DFT results

| crystal | space group | system | method | remark | result |
|---|---|---|---|---|---|
| La9In3N2 | P-3m1 | neutral La interstitial, 28-atom cell, from the pure elements | r2SCAN+SOC | doubtful: it includes the strain energy of another functional's geometry | formation energy E_f 2.64 eV |
| LaRuIrB2 | I-4m2 | (100) surface, 7.8 Å film | GGA-PBEsol | - | near-Fermi-level density of states (DOS, window half-width ≈ 0.2 eV) 0.508 states/eV per atom |
| tetragonal As2Ga4PSb | P-42m | neutral antisite As on the Sb sublattice, 32-atom cell, from the pure elements | MACE-MPA-0 (machine-learned potential) | - | formation energy E_f -0.55 eV |
| tetragonal As4Ca2Cu3Ni | P-4m2 | neutral vacant Cu site (5-fold site), 30-atom cell | r²SCAN | - | near-Fermi-level density of states (DOS, window half-width ≈ 0.4 eV) 0.412 states/eV per atom |